Calculated properties

## homogeneous gas-phase silylation step ZrCl₄ + Si₂Cl₆ → Zr(SiCl₃)Cl₃ + SiCl₄
transition-state theory with Eckart tunneling on PW6B95-D3(BJ)//ωB97X-D3(BJ) results
remark: not checked against measurements
log10 k at 100 °C (high-pressure limit, k in cm³ molecule⁻¹ s⁻¹): -37.5
log10 k at 200 °C (high-pressure limit, k in cm³ molecule⁻¹ s⁻¹): -32.8
log10 k at 300 °C (high-pressure limit, k in cm³ molecule⁻¹ s⁻¹): -29.7
log10 k at 400 °C (high-pressure limit, k in cm³ molecule⁻¹ s⁻¹): -27.5

## the gas-phase protolysis InH2Cl + H2 → InH3 + HCl
transition-state theory with Eckart tunneling on CCSD(T)//ωB97X-D3(BJ) results
remark: the same calculation in ωB97M-V missed its lab check on rates; its basis overbinds saddles with such heavy atoms, so the barrier is probably too low
log10 k at 100 °C (high-pressure limit, k in cm³ molecule⁻¹ s⁻¹): -29.3
log10 k at 200 °C (high-pressure limit, k in cm³ molecule⁻¹ s⁻¹): -25.6
log10 k at 300 °C (high-pressure limit, k in cm³ molecule⁻¹ s⁻¹): -23.1
log10 k at 400 °C (high-pressure limit, k in cm³ molecule⁻¹ s⁻¹): -21.4

## gas-phase protolysis Co(EtCp)2 + CH3OH → Co(CH3O)(EtCp) + EtCpH, EtCpH: 1-ethylcyclopentadiene
transition-state theory with Eckart tunneling on ωB97M-V//ωB97X-D3(BJ) results
remark: this method missed its lab check on rates; needs a change of spin, so may be far slower; another path, which needs no crossing of spins, may set the rate
common logarithm of the quartet-path rate coefficient (cm³ molec⁻¹ s⁻¹) in the high-pressure limit (HPL) at 100 °C: -23.0
common logarithm of the quartet-path rate coefficient (cm³ molec⁻¹ s⁻¹) in the high-pressure limit (HPL) at 200 °C: -21.1
common logarithm of the quartet-path rate coefficient (cm³ molec⁻¹ s⁻¹) in the high-pressure limit (HPL) at 300 °C: -19.8
common logarithm of the quartet-path rate coefficient (cm³ molec⁻¹ s⁻¹) in the high-pressure limit (HPL) at 400 °C: -18.9

## the gas-phase silylation MoH2Cp2 + Si2Cl6 → MoH(SiCl3)Cp2 + SiHCl3
transition-state theory with Eckart tunneling on ωB97M-V//ωB97X-D3(BJ) results
remark: not checked against measurements; part of the path wasn't followed, so the barrier may be higher
log10 k at 100 °C (high-pressure limit, k in cm³ molecule⁻¹ s⁻¹): -28.1
log10 k at 200 °C (high-pressure limit, k in cm³ molecule⁻¹ s⁻¹): -25.6
log10 k at 300 °C (high-pressure limit, k in cm³ molecule⁻¹ s⁻¹): -23.9
log10 k at 400 °C (high-pressure limit, k in cm³ molecule⁻¹ s⁻¹): -22.7

## gas-phase proton-transfer reaction SiH(CH₃)₂(NH₂) + NH₃ → SiH(CH₃)(NH₂)₂ + CH₄
transition-state theory with Eckart tunneling on CCSD(T)//ωB97X-D3(BJ) results
remark: the same calculation in ωB97M-V missed its lab check on rates
log10 k at 100 °C (high-pressure limit, k in cm³ molecule⁻¹ s⁻¹): -40.3
log10 k at 200 °C (high-pressure limit, k in cm³ molecule⁻¹ s⁻¹): -34.8
log10 k at 300 °C (high-pressure limit, k in cm³ molecule⁻¹ s⁻¹): -31.1
log10 k at 400 °C (high-pressure limit, k in cm³ molecule⁻¹ s⁻¹): -28.5

## the gas-phase protolysis MoCp2Cl2 + HCOOH → Mo(HCOO)Cp2Cl + HCl
transition-state theory with Eckart tunneling on PW6B95-D3(BJ)//ωB97X-D3(BJ) results
remark: the same calculation in ωB97M-V missed its lab check on rates; spin-contaminated
log10 k at 100 °C (high-pressure limit, k in cm³ molecule⁻¹ s⁻¹): -26.5
log10 k at 200 °C (high-pressure limit, k in cm³ molecule⁻¹ s⁻¹): -24.1
log10 k at 300 °C (high-pressure limit, k in cm³ molecule⁻¹ s⁻¹): -22.5
log10 k at 400 °C (high-pressure limit, k in cm³ molecule⁻¹ s⁻¹): -21.4

## gas-phase proton-transfer reaction Al(CH₃O)(CH₃)₂ + CH₃OH → Al(CH₃O)₂(CH₃) + CH₄
transition-state theory with Eckart tunneling on PW6B95-D3(BJ)//ωB97X-D3(BJ) results
remark: the same calculation in ωB97M-V missed its lab check on rates; overstated, as the saddle lies below the reactants
log10 k at 100 °C (high-pressure limit, k in cm³ molecule⁻¹ s⁻¹): -13.2
log10 k at 200 °C (high-pressure limit, k in cm³ molecule⁻¹ s⁻¹): -13.5
log10 k at 300 °C (high-pressure limit, k in cm³ molecule⁻¹ s⁻¹): -13.6
log10 k at 400 °C (high-pressure limit, k in cm³ molecule⁻¹ s⁻¹): -13.7

## the gas-phase protolysis Pt(CH3)3Cp + CH3SH → Pt(CH3S)(CH3)2Cp + CH4
transition-state theory with Eckart tunneling on r2SCAN-D4//ωB97X-D3(BJ) results
remark: the same calculation in ωB97M-V missed its lab check on rates
log10 k at 100 °C (high-pressure limit, k in cm³ molecule⁻¹ s⁻¹): -30.0
log10 k at 200 °C (high-pressure limit, k in cm³ molecule⁻¹ s⁻¹): -26.9
log10 k at 300 °C (high-pressure limit, k in cm³ molecule⁻¹ s⁻¹): -24.7
log10 k at 400 °C (high-pressure limit, k in cm³ molecule⁻¹ s⁻¹): -23.2

## the gas-phase oxidative addition Rh(CH2CHCH2)(CO)2 + CH4 → RhH(CH2CHCH2)(CH3)(CO)2
transition-state theory with Eckart tunneling on PW6B95-D3(BJ)//ωB97X-D3(BJ) results
remark: the same calculation in ωB97M-V missed its lab check on rates; may be far slower at low pressure
log10 k at 100 °C (high-pressure limit, k in cm³ molecule⁻¹ s⁻¹): -37.0
log10 k at 200 °C (high-pressure limit, k in cm³ molecule⁻¹ s⁻¹): -31.9
log10 k at 300 °C (high-pressure limit, k in cm³ molecule⁻¹ s⁻¹): -28.6
log10 k at 400 °C (high-pressure limit, k in cm³ molecule⁻¹ s⁻¹): -26.1

## gas-phase proton-transfer reaction B(CH₃)₃ + CH₃CH₂OH → B(CH₃)₂(OCH₂CH₃) + CH₄
transition-state theory with Eckart tunneling on CCSD(T)//ωB97X-D3(BJ) results
remark: the same calculation in ωB97M-V missed its lab check on rates
log10 k at 100 °C (high-pressure limit, k in cm³ molecule⁻¹ s⁻¹): -26.2
log10 k at 200 °C (high-pressure limit, k in cm³ molecule⁻¹ s⁻¹): -23.9
log10 k at 300 °C (high-pressure limit, k in cm³ molecule⁻¹ s⁻¹): -22.3
log10 k at 400 °C (high-pressure limit, k in cm³ molecule⁻¹ s⁻¹): -21.2

## gas-phase reaction of Ir(hfac)(CO)₂ with CH₃OH to give IrH(CH₃O)(hfac)(CO)₂, hfac: hexafluoroacetylacetonate
transition-state theory with Eckart tunneling on PW6B95-D3(BJ)//ωB97X-D3(BJ) results
remark: the same calculation in ωB97M-V missed its lab check on rates; may be far slower at low pressure
log10 k at 100 °C (high-pressure limit, k in cm³ molecule⁻¹ s⁻¹): -36.7
log10 k at 200 °C (high-pressure limit, k in cm³ molecule⁻¹ s⁻¹): -32.1
log10 k at 300 °C (high-pressure limit, k in cm³ molecule⁻¹ s⁻¹): -29.0
log10 k at 400 °C (high-pressure limit, k in cm³ molecule⁻¹ s⁻¹): -26.8

## bimolecular gas-phase insertion step GeH₂ + SiH(CH₃)₃ → CH₃GeH₂SiH(CH₃)CH₃
transition-state theory with Eckart tunneling on PW6B95-D3(BJ)//ωB97X-D3(BJ) results
remark: the same calculation in ωB97M-V missed its lab check on rates; may be far slower at low pressure
log10 k at 100 °C (high-pressure limit, k in cm³ molecule⁻¹ s⁻¹): -23.1
log10 k at 200 °C (high-pressure limit, k in cm³ molecule⁻¹ s⁻¹): -21.2
log10 k at 300 °C (high-pressure limit, k in cm³ molecule⁻¹ s⁻¹): -19.9
log10 k at 400 °C (high-pressure limit, k in cm³ molecule⁻¹ s⁻¹): -19.0